At the PBEsol level, selenium substituting for sulfur in Zr₃N₂S (space group P6₃/mmc, hexagonal) (1-in-6 replacement) shows a N(E) within ~0.4 eV of EF of 0.294 states/eV per atom.
At the PBEsol level, niobium substituting for molybdenum in WMo₂Cr (space group P4/mmm, tetragonal) (1-in-16 replacement) shows a N(E) within ~0.4 eV of EF of 0.695 states/eV per atom.
At the r2SCAN level, HfZrGa₆ (space group P4/mmm, tetragonal) shows a N(E) within ~0.4 eV of EF of 0.377 states/eV per atom.
At the HISS level, a neutral zirconium vacancy defect in Zr₃PtCu₂Al₃ (space group P31m, trigonal) (periodic cell with 27 atoms) shows a N(E) within ~0.4 eV of EF of 0.438 states/eV per atom.
According to r2SCAN, Lu₂NiGa (space group P4/mmm, tetragonal) has a N(E) within ~0.4 eV of EF of 0.506 states/eV per atom.
At the PBEsol level, Lu substituting for Hf (8-fold site) in Hf5Si3 (space group P63/mcm) (1 in 20) shows a N(E) within ~0.4 eV of EF of 0.489 states/eV per atom.
At the WC level, a neutral Al vacancy (10-fold site) in SrNi2Al9 (space group P6/mmm) (24-atom cell) shows a N(E) within ~0.4 eV of EF of 0.291 states/eV per atom.
According to HSE06+D3(BJ), germanium substituting for antimony in CaCu₂Sb₂O₄Se₂ (space group C2/m, monoclinic) (1-in-8 replacement) has a N(E) within ~0.4 eV of EF of 0.202 states/eV per atom.
At the PBEsol level, tungsten substituting for copper (next to 4 Al and 4 Cu) in β1-Cu₃Al (1-in-24 replacement) shows a N(E) within ~0.4 eV of EF of 0.369 states/eV per atom.
At the r2SCAN+SOC level, a neutral Se vacancy (next to 4 In and 2 Sn) in InSn3Se4 (space group P4/mmm) (32-atom cell) shows a N(E) within ~0.4 eV of EF of 0.203 states/eV per atom.
At the PBEsol level, a neutral yttrium vacancy defect in YRh₂GaSi (space group P4/nmm, tetragonal) (periodic cell with 30 atoms) shows a N(E) within ~0.4 eV of EF of 0.495 states/eV per atom.
At the MS-B86bl level, Ta₂AlRh₅ (space group Fmm2, orthorhombic) (small pair separation) shows a N(E) within ~0.4 eV of EF of 0.387 states/eV per atom.
According to r2SCAN, NbNi₂Al₃ (space group P4/mmm, tetragonal) has a N(E) within ~0.4 eV of EF of 0.391 states/eV per atom.
According to MS1, Hf2Nb2WC5 (space group R3m) has a N(E) within ~0.4 eV of EF of 0.273 states/eV per atom.
According to r2SCAN, silicon substituting for indium (next to 8 In and 4 Sn) in In₃Sn₄ (space group I4/mmm, tetragonal) (1-in-15 replacement) has a N(E) within ~0.4 eV of EF of 0.457 states/eV per atom.
At the PBEsol level, nickel substituting for cobalt in Ti₃CoZn₂ (space group P4/mmm, tetragonal) (1-in-4 replacement) shows a N(E) within ~0.4 eV of EF of 0.961 states/eV per atom and a total magnetic moment per cell of 0.003 Bohr magnetons.
According to r2SCAN+rVV10, In substituting for Ga in Mg2Ir5GaB2 (space group P4/mbm) (1 in 4) (remark: doubtful) has a N(E) within ~0.4 eV of EF of 0.269 states/eV per atom.
According to rSCAN, germanium substituting for iron in CsCl-type FeSi (1-in-16 replacement) has a N(E) within ~0.4 eV of EF of 0.571 states/eV per atom.
At the PBEsol level, aluminum substituting for cobalt in HfCo₂Ga (space group P4/mmm, tetragonal) (1-in-16 replacement) (remark: doubtful: the average over energy may be far from the value at the Fermi level itself, and can even change the other way) shows a N(E) within ~0.4 eV of EF of 0.692 states/eV per atom.
At the TPSS level, arsenic substituting for silicon (next to 2 Ir, 2 Ni, 2 Pt and 2 Si) in IrPtNi₂Si₄ (space group Pm, monoclinic) (x_As = 12.5%) shows a N(E) within ~0.4 eV of EF of 0.302 states/eV per atom.
According to r2SCAN+rVV10, HfMn₂O₃ (space group P6̄2c, hexagonal) has a N(E) within ~0.4 eV of EF of 0.272 states/eV per atom, a spin polarization near EF of -81.65 %, a highest spin moment of any atom of 4.072 Bohr magnetons and a ΔE_mix vs. P6̄2m HfO and P6̄2m MnO of -150.0 meV per atom.
At the PBEsol level, tungsten substituting for titanium in G-phase Ti₆Co₇Al₁₆ (1-in-6 replacement) shows a N(E) within ~0.4 eV of EF of 0.609 states/eV per atom.
According to rVV10, Se substituting for Te (3-fold site) in hexagonal Sb2Te (space group P-3m1) (8.33% Se) (remark: doubtful) has a N(E) within ~0.4 eV of EF of 0.167 states/eV per atom.
According to r2SCAN, WPd9Zn2 (space group P4/mmm) has a N(E) within ~0.4 eV of EF of 0.646 states/eV per atom.